Computed values

| crystal | case | theory | remark | result |
|---|---|---|---|---|
| amorphous In-Zn-O with In:Zn = 1:3 | Zn atom (neighbours O at 1.95, 2.00, 2.14 and 2.19 Å; H at 1.65 Å; nearest metal Zn at 2.79 Å; 1.65 Å from the defect) at interstitial H (charge -1; as H on metal; nearest metals Zn at 1.7 Å, Zn at 1.8 Å, Zn at 2.4 Å, Zn at 3.0 Å and Zn at 3.3 Å) | HSE06 on r2SCAN geometries | such values missed their lab check; a learned potential made the glass; it may ionize in a larger cell; usually not the lowest form at this charge | quadrupole coupling C_Q of ⁶⁷Zn 8.6 MHz; field-gradient asymmetry η 0.49 |
| amorphous In-Ga-Zn-O (In:Ga:Zn = 1:3:6) | Zn atom (bonded to 4 O; 3.11 Å from the defect) at an O vacancy holding one H (charge -1; as H on metal; the missing O was bonded to 3 In and 1 Zn; nearest metals In at 2.1 Å, Zn at 2.3 Å, In at 2.4 Å, In at 2.4 Å and In at 3.1 Å) | HSE06 on r2SCAN geometries | such values missed their lab check; a learned potential made the glass; it may ionize in a larger cell; metals trap two of the electrons, and in HSE06 such forms are almost never as stable as charge +1 | quadrupole coupling C_Q of ⁶⁷Zn 23.5 MHz |
| amorphous In-Ga-Zn-O (In:Ga:Zn = 1:2:1) | Zn atom (bonded to 5 O; 3.62 Å from the defect) at an O vacancy with one H 3.9 Å away (charge -1; as H on metal; the missing O was bonded to 1 In, 2 Ga and 1 Zn; the metals nearest to the vacant site are Ga at 1.8 Å, In at 2.0 Å, In at 2.2 Å, Zn at 2.5 Å and In at 3.2 Å) | HSE06 on r2SCAN geometries | such values missed their lab check; a learned potential made the glass; the structure isn't a minimum in HSE06; metals trap two of the electrons, and in HSE06 such forms are almost never as stable as charge +1 | quadrupole coupling C_Q of ⁶⁷Zn 18.9 MHz |
| am-InGaZnO4 | Zn atom (bonded to 5 O; 3.26 Å from the defect) at an O vacancy with one H 2.3 Å away (charge +1; as H on metal; the missing O was bonded to 1 In, 1 Ga and 2 Zn; the metals nearest to the vacant site are Ga at 2.0 Å, Zn at 2.2 Å, Zn at 2.4 Å, In at 3.0 Å and Ga at 3.1 Å) | HSE06 on r2SCAN geometries | such values missed their lab check; a learned potential made the glass | quadrupole coupling C_Q of ⁶⁷Zn 16.3 MHz |
| amorphous In-Ga-Zn-O (In:Ga:Zn = 2:1:3) | Zn atom (bonded to 4 O; to 5 O without the defect; 2.34 Å from the defect) at an O vacancy holding one H (charge +1; as H on metal; the missing O was bonded to 1 Ga and 3 Zn; nearest metals Zn at 1.8 Å, Zn at 2.0 Å, Zn at 2.3 Å, Ga at 2.9 Å and Zn at 3.4 Å) | HSE06 on r2SCAN geometries | such values missed their lab check; a learned potential made the glass | quadrupole coupling C_Q of ⁶⁷Zn -11.1 MHz |
| amorphous Ga-Zn-O with Ga:Zn = 1:1 | Zn atom (bonded to 4 O; 3.39 Å from the defect) at interstitial H (charge +1; as a hydroxyl; nearest metals Ga at 2.4 Å, Ga at 2.5 Å, Ga at 2.6 Å, Zn at 2.9 Å and Zn at 3.1 Å) | r²SCAN | such values missed their lab check; a learned potential made the glass; includes a lasting rearrangement of the glass | quadrupole coupling C_Q of ⁶⁷Zn -22.6 MHz; field-gradient asymmetry η 0.64 |
| amorphous In-Zn oxide (In:Zn = 1:1) | Zn atom (bonded to 4 O at 1.93 to 2.06 Å), defect-free, quenched sample 6 | LAK on r2SCAN geometries | such values missed their lab check; a learned potential made the glass | quadrupole coupling C_Q of ⁶⁷Zn 18.0 MHz |
| amorphous In-Ga-Zn oxide (In:Ga:Zn = 5:1:3) | Zn atom (bonded to 4 O; 2.35 Å from the defect) at interstitial H (charge +1; as a hydroxyl; nearest metals Zn at 2.3 Å, Zn at 2.4 Å, Zn at 2.6 Å, In at 2.8 Å and Zn at 3.0 Å) | r²SCAN | such values missed their lab check; a learned potential made the glass; the sign means little, as η is near 1 | quadrupole coupling C_Q of ⁶⁷Zn -21.8 MHz; field-gradient asymmetry η 0.90 |
| amorphous In-Ga-Zn-O (In:Ga:Zn = 2:3:1) | Zn atom (bonded to 5 O at 1.92 to 2.39 Å), defect-free quenched configuration #4 | r2SCAN with semicore states | such values missed their lab check; a learned potential made the glass | quadrupole coupling C_Q of ⁶⁷Zn 21.8 MHz |
| amorphous In-Zn-O with In:Zn = 1:2 | Zn atom (bonded to 4 O; to 5 O without the defect; 2.35 Å from the defect) at an O vacancy holding two H (charge +2; as one H on metal and a hydroxyl; the missing O was bonded to 2 In and 2 Zn; nearest metals Zn at 1.9 Å, In at 2.4 Å, Zn at 2.7 Å, In at 2.7 Å and Zn at 3.1 Å) | r²SCAN | such values missed their lab check; a learned potential made the glass | quadrupole coupling C_Q of ⁶⁷Zn 20.5 MHz; field-gradient asymmetry η 0.79 |
| amorphous Ga-Zn-O with Ga:Zn = 2:1 | Zn atom (bonded to 4 O; 2.77 Å from the defect) at an O vacancy (charge 0; the missing O was bonded to 2 Ga and 2 Zn; nearest metals Ga at 1.6 Å, Ga at 1.8 Å, Zn at 2.5 Å, Zn at 2.6 Å and Zn at 2.8 Å) | HSE06 on r2SCAN geometries | such values missed their lab check; a learned potential made the glass | quadrupole coupling C_Q of ⁶⁷Zn 23.5 MHz |
| amorphous In-Ga-Zn oxide (In:Ga:Zn = 1:4:1) | Zn atom (bonded to 4 O; 3.19 Å from the defect) at an O vacancy (charge 0; the missing O was bonded to 1 In, 1 Ga and 1 Zn; nearest metals In at 2.3 Å, Zn at 2.3 Å, Ga at 2.6 Å, Ga at 2.6 Å and Zn at 3.2 Å) | r²SCAN | such values missed their lab check; a learned potential made the glass; it may ionize in a larger cell; includes a lasting rearrangement of the glass | quadrupole coupling C_Q of ⁶⁷Zn -17.9 MHz; field-gradient asymmetry η 0.49 |
| amorphous In-Ga-Zn-O (In:Ga:Zn = 2:1:1) | Zn atom (bonded to 4 O at 1.95 to 2.05 Å), defect-free quenched configuration #8 | LAK on r2SCAN geometries | such values missed their lab check; a learned potential made the glass | quadrupole coupling C_Q of ⁶⁷Zn 22.2 MHz |
| amorphous Ga-Zn-O with Ga:Zn = 1:5 | Zn atom (bonded to 3 O and 1 H; to 4 O without the defect; 1.73 Å from the defect) at an O vacancy holding two H (charge +2; as one H on metal and a hydroxyl; the missing O was bonded to 1 Ga and 3 Zn; nearest metals Ga at 1.7 Å, Zn at 2.1 Å, Zn at 2.1 Å, Zn at 2.3 Å and Zn at 3.4 Å) | LAK on r2SCAN geometries | such values missed their lab check; a learned potential made the glass | quadrupole coupling C_Q of ⁶⁷Zn -18.0 MHz |
| amorphous In-Ga-Zn-O (In:Ga:Zn = 4:1:1) | Zn atom (bonded to 4 O; 3.50 Å from the defect) at an O vacancy holding two H (charge +2; as one H on metal and a hydroxyl; the missing O was bonded to 3 In; nearest metals In at 2.1 Å, In at 2.1 Å, In at 2.2 Å, In at 3.0 Å and In at 3.5 Å) | r²SCAN | such values missed their lab check; a learned potential made the glass; the structure isn't a minimum in HSE06 | quadrupole coupling C_Q of ⁶⁷Zn -23.7 MHz; field-gradient asymmetry η 0.48 |
| amorphous In-Ga-Zn oxide (In:Ga:Zn = 3:2:1) | Zn atom (bonded to 6 O; 3.59 Å from the defect) at interstitial H (charge -1; as H on metal; nearest metals In at 1.8 Å, In at 2.2 Å, Zn at 2.8 Å, In at 3.2 Å and Ga at 3.4 Å) | LAK on r2SCAN geometries | such values missed their lab check; a learned potential made the glass; usually not the lowest form at this charge | quadrupole coupling C_Q of ⁶⁷Zn 20.9 MHz |